formula; symmetry; system; method; remark; isotropic hf interaction constant a of ⁶⁹Ga [MHz]; Ga-69 dipolar hyperfine constant A_dip (A∥ = A_iso + 2A_dip) [MHz]
zinc-blende GaAs; F-43m; Os on Ga's site, charge 0, spin 1/2, about C3v symmetry, nucleus: Ga with 4 As at 2.45 to 2.46 Å, 4.09 Å from the atom with the most spin, mean of 3 alike; DD-PBE0 on HSE06 geometries; "sensitive to the k-mesh; the isotropic part lacks core polarization"; 245; 7.37
GaN; -; F_N–Li_Ga pair, charge +1, spin 1/2, about Cs symmetry, nucleus: Ga with 4 N at 1.93 to 1.94 Å, 1.94 Å from the atom with the most spin; HSE06; the isotropic part lacks core polarization; -106; 1.34
monoclinic Ga2O3; -; Ca_Ga–In_Ga pair, charge 0, spin 1/2, on the Ga site with 6 O at a mean 2.00 Å and the Ga site with 6 O at a mean 2.00 Å, about C1 symmetry, nucleus: Ga with 6 O at 1.93 to 2.06 Å, 2.06 Å from the atom with the most spin; DD-PBE0 on HSE06 geometries; the isotropic part lacks core polarization; -44.1; -0.50
quartz (SiO2); P3221; Ga_Si–P_Si pair, charge +1, spin 1/2, about C1 symmetry, nucleus: Ga with 4 O at 1.75 to 1.92 Å, part of the defect, 1.92 Å from the atom with the most spin; r²SCAN on HSE06 geometries; "HSE06, which gave the structure, may spread the hole too far; the isotropic part lacks core polarization; in a test radical the isotropic part was over 25% off the all-electron value"; -91.0; 2.04
GaP; -; V_Ga–H_i pair, charge -1, spin 1/2, about Cs symmetry, nucleus: Ga with 4 P at 2.35 to 2.38 Å, 2.35 Å from the atom with the most spin, mean of 2 alike; r²SCAN on HSE06 geometries; "the isotropic part lacks core polarization; in a test radical the isotropic part was over 25% off the all-electron value"; -35.7; 2.79
rutile SnO2; P42/mnm; Ga_Sn–Ta_Sn pair, charge +1, spin 1/2, about Cs symmetry, nucleus: Ga with 5 O at 1.94 to 2.16 Å, part of the defect, 2.16 Å from the atom with the most spin; PBEsol on HSE06 geometries; the isotropic part lacks core polarization; -41.1; 0.53
α-Al2O3; R-3c; Ga_Al–Zn_Al pair, charge 0, spin 1/2, about C1 symmetry, nucleus: Ga with 6 O at 1.89 to 2.09 Å, part of the defect, 4.26 Å from the atom with the most spin; HSE06; "HSE06, which gave the structure, may spread the hole too far; the isotropic part lacks core polarization"; -10.2; 0.24